Calculated properties

## Ir(111), with a quarter layer of O in fcc hollows (2×2), surface Ir atom (bonded to 9 Ir, and to Br of the adsorbate; 1.2 Å below the adsorbate-free surface's top heavy atom) beside intact adsorbed HBr, coverage 0.98 per nm²
r2SCAN ΔSCF on r2SCAN+rVV10 geometries results
remark: at best metastable, as a reacted form is lower
Fermi-referenced Ir 4f7/2 XPS binding energy calibrated to a single measured peak: 60.35 eV
ΔBE(Ir 4f7/2) vs. the substrate peak: -0.46 eV
Ir 4f7/2 XPS shift due to initial-state effects, measured from the substrate's own peak: -0.50 eV
Ir 4f7/2 final-state shift vs. the substrate line: 0.04 eV